With PET-OMat-S (machine-learned potential), we obtain for WIr2Pt2 in P4/n (2 + 2 superlattice) a volume of 15.2 Å³/atom.
Calculations on Cu2CrSbTe4 in R-3m (1 + 1 superlattice) with r²SCAN yield a volume of 31.1 Å³/atom.
Calculations on Nb2Pd3Pt3 in Pmmm (1 + 1 superlattice) with MACE-MPA-0 (machine-learned potential) yield a volume of 15.9 Å³/atom.
Calculations on RuCoCuAl in P4mm with HSE (remark: doubtful) yield a volume of 12.9 Å³/atom.